Simulation summary

At the DD-PBE0 level, fluorine substituting for oxygen in amorphous indium zinc oxide with In:Zn = 5:1 (remark: a learned potential made the glass; not checked against measurements; a lower hop is often missed; one hop doesn't show how mobile it is; the sites that gave a value needn't be typical) shows a site-to-site standard deviation of the lowest single-hop migration barrier of F in charge state +1 of 0.52 eV.

According to PBEsol on r²SCAN+rVV10 geometries, perovskite SrTiO3 with 4 Ba for Sr in 8 formula units (one quasi-random cell, (110) film at -2% biaxial strain, space group Ama2, pseudocubic axes a ≤ b) (remark: this method missed its lab check; for one orientation of the dopants) has a high-frequency dielectric constant along a of 6.10, an ε∞ along b of 6.10 and a cc component of the high-frequency dielectric tensor ε∞ of 6.40.

At the HISS level, the (Sn_Hf + H_i) complex in monoclinic hafnium oxide (P2_1/c) (net spin 0 μB at charge -1 and 1 μB at charge -2, in a metastable form at charge -1) (remark: one charge is never the lowest (negative U); the pair isn't bound at some charges; the host also self-traps holes; such values missed their lab check) shows a free-to-bound emission linewidth at 0 K (hole capture in charge state -2) of 0.62 eV.

According to HSE06 ΔSCF on r²SCAN+rVV10 geometries, an O atom (bonded to C; O-C 1.15 Å) of intact adsorbed Mo(CO)6 on La2O3(0001) (hexagonal phase, clean surface) (coverage 0.83 per nm²) (remark: its lab check passed, but had no case like this; a bond of the surface opens; a little less sure, as it converged slowly) has an O 1s binding energy (referenced to the vacuum level of the adsorbate-free surface, calibrated to one measured line) of 537.43 eV.

At the RPBE ΔSCF on r²SCAN+rVV10 geometries level, a surface Ti atom (bonded to 5 N, and to Si of the adsorbate; 0.1 Å below the adsorbate-free surface's top heavy atom) beside reacted SiMeCl3 (split into CH3Cl2Si (on Ti) and Cl (on Ti)) on clean (100) surface of TiN (coverage 0.86 per nm²) (remark: its lab check passed, but had no case like this; other products may be lower) shows a titanium 2p3/2 core-electron binding energy shift (ΔCEBE) from the same level in the substrate of 0.00 eV.

At the HSE06 on r²SCAN+rVV10 geometries level, (Be, Si)-codoped w-AlN with Be on 4.17% and Si on 4.17% of cation sites (stress-free, one quasi-random Al44Be2Si2N48 cell, uniform polarization reversal through the layered hexagonal structure) (remark: not checked against measurements) shows an energy barrier to polarisation reversal, ΔEb of 238.4 meV per formula unit.

At the PBE0-D3(BJ)//ωB97X-D3(BJ) level, gaseous CoF(iPr-amd)⁺ (quintet, cation of: (N,N'-diisopropylacetamidinato)fluorocobalt) (remark: the triplet is spin-contaminated, so the true gap may differ much; a ground state's spin is unsure) shows a triplet energy relative to the quintet (without ZPE) of 0.07 eV.

At the RPBE on r²SCAN geometries level, Cd diffusing by the vacancy mechanism in MoSi2 (molybdenum disilicide) (I4/mmm) (on Si's site, paired with a vacancy of Si) (remark: not checked against measurements; activation energies built on it missed their lab check) shows a migration energy in the (001) plane of 0.76 eV, an upper bound on the migration barrier for three-dimensional diffusion of 1.59 eV and an energy of the highest solute–vacancy exchange transition state above the lowest-energy solute–vacancy pair of 0.33 eV.

At the r²SCAN on r²SCAN+rVV10 geometries level, reacted NF3 (split into NO (with O from the slab, on O) and 3 × F (on In)) on bare bixbyite In2O3(111) (coverage 0.56 per nm²) (remark: other products may be lower) shows a ΔE_vac relative to the adsorbate-free surface of 0.17 eV.

At the optB88-vdW//rev-vdW-DF2 level, the HfSi(210) surface reaction SiBr3Cl* → SiBr2Cl* + Br* (Si-terminated slab, cell edges b < c < a) (remark: not checked against measurements) shows a ΔE of reaction with adsorbates at infinite separation of -2.44 eV.

According to LDA, Ca-doped, O-deficient Pca2_1 ZrO2 with Ca on 3.12% of cation sites and O vacancies on 1.56% (charge-compensating) plus 3.12% (uncompensated) of the O sites (stress-free, one quasi-random Zr31CaO61 cell, uniform polarization reversal with the polar and spacer layers swapping roles) (remark: the same calculation in r2SCAN+rVV10 missed its lab check; an electronic state is unsure; real films switch at far lower fields) has an ideal coercive field from the steepest point of the switching energy profile, forward of 8.9 MV/cm and a backward intrinsic coercive field (maximum-slope estimate from the switching path) of 7.2 MV/cm.

According to LC-ωPBE-D3(BJ)/SMD//B3LYP-D4, H3O⁺-assisted hydrolysis of Zr(OH)3–OZr(OH)3 (a cluster mimicking ZrO2) at the Zr–O bond in water (2 further explicit waters, etchant at 1 mol/L, hydrolysis) (remark: this method missed its lab check; the change with temperature is unreliable; the metal has fewer neighbors than in many solids, so may react far more easily than its film; the metal may hold too few waters; ωB97M-V's barriers on metals are below measured ones; forms with a further bridge, which can be much lower, were left out) has a log10 of the Eyring rate constant per bond (s⁻¹) at 80 °C and 1 M etchant of 5.9 and a log10 of the Eyring rate constant per bond (s⁻¹) at 160 °C and 1 M etchant of 7.2.

According to ωB97M-V/SMD//B3LYP-D4, aqueous-phase Si–O bond scission by H3PO4 + H3O⁺ in the SiO2 model cluster SiF3-OSi(OH)3 (3 further explicit waters, etchant at 1 mol/L, its parts already together, associative path) (remark: this method missed its lab check) has an in vacuo electronic energy contribution to the free energy of activation at 25 °C of 11.6 kJ/mol, a continuum solvation correction ΔΔG_solv to the free-energy barrier at 25 °C of -38.5 kJ/mol, a ΔZPE‡ at 25 °C of 18.7 kJ/mol and a thermal enthalpy correction to ΔG‡ (excluding ZPE) at 25 °C of -6.0 kJ/mol.

According to LDA + Kubo-Greenwood on PBEsol geometries, sulfur atoms randomly occupying aluminum lattice sites in NiAl (nickel monoaluminide) (Pm-3m) (11.8 per 100 lattice sites, or 24% of the Al sites, atoms at rest, averaged over directions) (remark: the lattice partly rebuilt itself on relaxing; not fully relaxed) has a residual resistivity ρ0 of 126 μΩ cm and a residual resistivity per unit defect concentration of 11 μΩ cm per % of sites.

At the ωB97M-V/SMD//B3LYP-D4 level, the reaction in which HF cleaves the Ta–N bond of TaO(OH)2-NHTaO(OH)2, a model fragment of an oxidised tantalum nitride surface, in an aqueous medium (3 further explicit waters, etchant at 1 mol/L, a path on which the metal first binds the new group) (remark: this method missed its lab check; includes the metal's uptake of water; the metal may hold too few waters; forms with a further bridge, which can be much lower, were left out) shows a ΔG(separated reactants → reactant complex) at 25 °C of -104.9 kJ/mol, a ΔG at 25 °C from the separated reactants to the first transition state (Ta–F bond formation with hydrogen transfer) of -93.2 kJ/mol, a Gibbs free energy of the intermediate (bond intact, new non-water ligand on the metal) relative to the separated reactants at 25 °C of -159.5 kJ/mol and a Gibbs free energy of TS2 (Ta–N bond cleavage with H transfer) relative to the separated reactants at 25 °C of -107.8 kJ/mol.

According to DD-PBE0 on HSE06 geometries, the (Ge_Al + O_i) complex in α-alumina (charge 0, spin 1/2, about C1 symmetry) (remark: this charge is never the stable one) has a net unpaired spin on all aluminum atoms combined of -0.02 electrons, a net unpaired spin on all germanium atoms combined of -0.01 electrons and a net unpaired spin on all oxygen atoms combined of 1.02 electrons.

According to r²SCAN, N on O's site next to Ti on Hf's site in HfSiO4 (I41/amd) (charge +1) has a Q_O (Bader, single atom at r = 1.4 Å from the defect centre) of -1.04 e, a Q_O (Bader, single atom at r = 2.0 Å from the defect centre) of -1.44 e, a mean Bader charge on 2 O atoms at 2.2 Å from the defect centre of -1.44 e, a Q_Si (Bader, single atom at r = 2.3 Å from the defect centre) of 3.15 e, a Q_O (Bader, single atom at r = 2.8 Å from the defect centre) of -1.44 e and a Q_Hf (Bader, single atom at r = 2.8 Å from the defect centre) of 2.71 e.

At the r²SCAN ΔSCF level, the nearest metal to an H on metal at an O vacancy holding one H (charge -1; with two electrons trapped on metals) in a-InZnO (In:Zn = 1:1) (remark: not checked against measurements; a learned potential made the glass; most sites may ionize in a larger cell; some sites aren't minima in HSE06; most sites are probably less stable than at charge +1) shows an In 3d ΔBE spread (1σ over the 5 selected sites that are In) of 0.30 eV and a Zn 2p ΔBE spread (1σ over the 12 selected sites that are Zn) of 0.29 eV.

According to r²SCAN molecular dynamics, one impact of a neutral 25 eV Ar atom on α-quartz SiO2(0001), 9.7 geminal silanols/nm², after OH → F exchange of 9.7 per nm² (incident along the normal, aimed at a point 0.1 Å from the highest Si atom, on a line that passes 0.91 Å from F 1.3 Å above the top and 0.10 Å from Si at the top, slab at 0 K, depths below the host's highest atom, negative above it) (remark: one trajectory, not a mean) has a projectile depth after 1.2 fs of -4.43 Å, a projectile depth after 7.1 fs of -3.78 Å, a projectile depth after 13 fs of -3.14 Å, a projectile depth after 20.4 fs of -2.42 Å, a projectile depth after 29.8 fs of -1.78 Å and a projectile depth after 44.2 fs of -1.34 Å.

At the optB88-vdW//rev-vdW-DF2 level, HI(ad) on a Rh(111) slab preloaded with 1.9 C5H4Et groups per nm² (1.57 nm² cell) (remark: the same calculation in rev-vdW-DF2 missed its lab check on clean surfaces) shows an energy of adsorption (negative = exothermic) of -0.57 eV.

According to r²SCAN, Nb_Si at the 90° Shockley partial in Si (silicon) (Fd-3m) (Burgers vector 1/6⟨112⟩, line along ⟨110⟩, glide plane (111), core structure: glide set, with the single-period reconstruction, one defect per 15.4 Å of line) (remark: not checked against measurements) has a Fermi level above the bulk VBM at which the defect at the core changes between charge states 0 and -1 of 0.45 eV, a charge transition level ε(+1/0) in the bulk, relative to the VBM of 0.21 eV and a charge transition level ε(0/-1) in the bulk, relative to the VBM of 0.39 eV.

According to ωB97M-V/SMD//B3LYP-D4, the first intermediate in the aqueous cleavage of the Si-Si bond of SiF3-SiH2CH3 (a cluster model of carbon-doped silicon) by OH⁻ (3 further explicit waters, etchant at 1 mol/L, associative path; at this point: adduct) has a Wiberg index of the scissile Si–Si bond to the leaving group of 0.88, an intrinsic atomic orbital partial charge on the central silicon atom of 1.63 e, an intrinsic atomic orbital (IAO) charge of the departing silicon of 0.50 e and a Wiberg bond order of the new Si–O bond of 0.68.

At the HSE level, an O interstitial near where Al2O3 meets the (0001) face of Al0.25Ga0.75N (5.9 Å into the Al0.25Ga0.75N from interface 1, the Ga face, (0001), of Al0.25Ga0.75N against Al2O3, bonded to 1 Al + 3 Ga at charge +2, bonded to 1 Al + 2 Ga at charge -2) (remark: one site in one model; its depth differs with its charge; this method missed its lab check) shows an energy of the 0/-2 transition level relative to the valence-band edge of Al0.25Ga0.75N of 3.01 eV, an Ec − E(0/-2), Al0.25Ga0.75N of 0.71 eV, a 0/-2 CTL referenced to the VBM of amorphous Al2O3 of 3.21 eV and a (0/-2) charge transition level below the CBM of amorphous Al2O3 of 2.23 eV.

At the harmonic transition-state theory on r²SCAN+rVV10//rev-vdW-DF2 level, the reaction HCOOH* → HCO* + OH* on Ru(0001) precovered with 1.3 dmpd per nm² (1.59 nm² cell, dmpd: 2,4-dimethylpentadienyl) (remark: the same calculation in rev-vdW-DF2 missed its lab check on clean surfaces' barriers; an adsorbed state may be short-lived) shows a log10 kb (s⁻¹ per site, unit coverages) at 300 °C of 5.0.

According to PBE0-D3(BJ)//ωB97X-D3(BJ), the gas-phase dissociative electron attachment e⁻ + MoCl5(OSiMe3) → MoCl5⁻ + OSiMe3 (remark: not checked against measurements) has an Eth (thermochemical, 0 K) of -1.60 eV.

According to r²SCAN+rVV10 on r²SCAN geometries, the recoil ejection of SO3 from the surface of MoS2 monolayer after addition of O at an areal density of 5.7 per square nanometre (kick along the outward normal to the group SO3 as a whole with ligands that it shared with its neighbours, which has 1 S-Mo, 1 S-O and 1 O-Mo bonds to the surface and whose S lies 1.18 Å below the highest atom, 1.40 nm² cell at 0 K) (remark: not checked against measurements) has a single-point removal energy of neutral SO3 with no geometry optimization of 5.84 eV.

According to r²SCAN on PBEsol geometries, substitutional Mo on the Ta site at the 1/2⟨111⟩ 71° mixed dislocation in Ta (tantalum) (Im-3m) (Burgers vector 1/2⟨111⟩, line along ⟨111⟩, glide plane (110), one defect per 8.5 Å of line) (remark: this method missed its lab check) has an Eb to the dislocation, positive if attractive of 0.13 eV.

At the r²SCAN+rVV10 level, a surface Pt atom (bonded to 9 Pt, and to Cl of the adsorbate; level with the adsorbate-free surface's top heavy atom; one of 6 alike) beside the adsorbed product of the step TiCl3* → TiCl2* + Cl* (earlier: TiCl4 dissociates at its bond to Cl) on bare Pt(111) slab (coverage 0.94 per nm²) (remark: the program warned about the relaxation's electronic state; the product may have lower forms) shows a minimum Pt–Pt bond length of 2.69 Å, a maximum Pt–Pt bond length of 2.95 Å and a Pt(surface)-Cl(adsorbate) bond distance of 2.48 Å.

According to HSE, Ni_Nb in ferroelectric lithium niobate (R3c) (with the pure elements as reservoirs) (remark: an unsure finite-size correction; a hybrid suits this metal reservoir poorly; not checked against measurements) has a formation energy in the -5 charge state with the Fermi level at the valence band maximum of 25.25 eV.

According to r²SCAN, Au_Sn in cassiterite (tin dioxide) (net spin 0 μB at charge +1 and 1 μB at charge 0) has an offset ΔQ of the potential energy curve minima for charge states +1 and 0 of 1.69 amu^½ Å and a largest shift in atomic position between the relaxed +1 and 0 charge states of 0.19 Å.

At the r²SCAN ΔSCF on r²SCAN+rVV10 geometries level, an F atom (in ClF, which has no bond to the surface; bonded to Cl) of reacted ClF3 (split into ClF (with no bond to the surface) and 2 × F (on Si)) on H/4H-SiC(0001) (1 ML, atop Si) (coverage 1.02 per nm²) (remark: other products may be lower; less sure, as electrons probably drifted into a level that the hole pulls down; a charge-transfer final state, so the main line may lie higher) shows a F 1s binding energy (referenced to the vacuum level of the adsorbate-free surface, calibrated to one measured line) of 689.03 eV.

According to r²SCAN, migration of the Au interstitial in Mo3Si (trimolybdenum silicide) (Pm-3n) has a QB(Au, TS) from Bader charge analysis of -1.43 e, an Au magnetic moment at the saddle point of 0 μB, a relaxation volume ΔV_rel at the transition state of 29.0 Å^3, a d_min(Au-Si) at the TS of 2.13 Å and a d_min(Au-Mo) at the TS of 2.41 Å.